Computed values

MoCu2Al in P4/mmm was studied in r²SCAN, where its frequency of the lowest Γ-point optical mode (negative values denote imaginary frequencies) equals 150.5 cm^-1.
Within PET-OMat-S (machine-learned potential), Mo2Ni in I4/mcm, #140 is found to have a frequency of the lowest Γ-point optical mode (negative values denote imaginary frequencies) of 136.4 cm^-1.
Al5N4As in R-3m, #166 was studied in PET-OMAD-S (machine-learned potential), where its frequency of the lowest Γ-point optical mode (negative values denote imaginary frequencies) equals 88.98 cm^-1.
americium(II) bromide in P21/c, #14 was studied in GGA-PBEsol, where its frequency of the lowest Γ-point optical mode (negative values denote imaginary frequencies) equals 37.17 cm^-1.
Within GGA-PBEsol, RhNi3 in Pmmn is found to have a frequency of the lowest Γ-point optical mode (negative values denote imaginary frequencies) of 127.6 cm^-1.
CuPt-ordered GaP0.5As0.5 (at 0.5 GPa) was studied in GFN1-xTB (tight binding), where its frequency of the lowest Γ-point optical mode (negative values denote imaginary frequencies) equals 58.19 cm^-1.
LiLaAu2Zn2 in C2/m, #12 was studied in SevenNet-l3i5 (machine-learned potential), where its frequency of the lowest Γ-point optical mode (negative values denote imaginary frequencies) equals 42.29 cm^-1.
Within SevenNet-0 (machine-learned potential), Pt7GeSi6 in P4/mmm, #123 (remark: doubtful: it relaxed to a cell whose proportions differ from the given one's by over 8%) is found to have a frequency of the lowest Γ-point optical mode (negative values denote imaginary frequencies) of -77.80 cm^-1.